Simulation summary

crystal; system; method; remark; result
adsorbate-free Mo(110); "C atom (in C10H14CuO4; bonded to H and 2 C, and to Mo of the surface) of the adsorbed product of the step Cu(acac)2 → Cu(acac)* + acac*, at a coverage of 0.89/nm²"; PBEsol ΔSCF on r2SCAN+rVV10 geometries; "its lab check passed, but had no case like this; the product may have lower forms"; binding energy Eb of the carbon 1s level with respect to the Fermi energy after calibration to one experimental line 284.28 eV
*CH3C(CH)CH3 → *CH3C(C)CH3 + *H on Al3Ti(110) (Al-terminated); -; optB88-vdW//rev-vdW-DF2; the same calculation in rev-vdW-DF2 missed its lab check; ETS − EIS, with the adsorbed reactant as initial state 0.50 eV
Si–H bond-breaking reaction of Si(OSiH3)(SiH3)2–H, a cluster model for native SiO_x on Si, with OH⁻(aq); explicit solvation by 3 further H2O, 1 mol dm⁻³ etchant, by an associative mechanism; PBE0-D3(BJ)/SMD//B3LYP-D4; "this method missed its lab check; rough, as its top isn't a saddle"; "Gibbs free energy of activation ΔG‡ at 25 °C for the greatest climb from the reactants or any previously reached minimum 36.9 kJ mol⁻¹; log₁₀(k_TST/s⁻¹) per bond (25 °C, [etchant] = 1 M) 6.3"
m-HfO2; interstitial B atom (B_i), charge 0, spin 1/2, about C1 symmetry, nucleus: Hf with 7 O at 2.10 to 2.21 Å and 1 B at 2.36 Å, 2.36 Å from the atom with the most spin; PBEsol on HSE06 geometries; "hardly checked against measurements for such a metal; this charge is never the stable one; the orbital term is left out, and may be large; the isotropic part lacks core polarization"; "¹⁷⁷Hf isotropic hyperfine parameter a_iso -12.3 MHz; ¹⁷⁷Hf dipolar HFC A_dip (A∥ = A_iso + 2A_dip) 8.48 MHz"